Q: What does ωB97M-V//r²SCAN+rVV10 give for the reaction N-[C2H6ClSi]* + Hf(NMe2)4 → N-Hf(NMe2)3* + [C2H6ClSi]NMe2 (Hf(NMe2)4 = tetrakis(dimethylamido)hafnium) at a full inhibitor layer of dichlorodimethylsilane (bound by SiMe2Cl2 + H* → SiC2H6Cl* + HCl; 2.6 per nm²), less one molecule per cell, on amorphous Si3N4 with 4.3 NH2 and 4.3 NH per 100 Å² of surface (cell footprint 1.16 nm²) (remark: not checked against measurements; its edge-sharing tetrahedra may be unusually reactive; one patch of a glass that a learned potential made; the slab has a lower form)?
A: The ΔEr for forming the adsorbed products from the non-interacting reactants is 1.27 eV and the reaction energy from the separated reactants to the separated products is -0.26 eV.

Q: What does r²SCAN on r²SCAN+rVV10 geometries give for the reaction Si-C + HF → Si-F + H-C of one molecule with one Si-C bond in a-SiCN:H (39 at.% H, Si36N22C28H54) (one reaction site picked for a low-lying product, bond length 1.89 Å, first shell of the attacked Si: 1 H, 1 N and 2 C, of the leaving C: 1 H and 3 Si at 90°, 110° and 146° to the bond) (remark: the same calculation in r2SCAN+rVV10 missed its lab check on reaction energies; the glass is a bond-switching model)?
A: The overall reaction energy from the free gas molecule and guest-free glass to the product (negative if downhill) is -2.54 eV.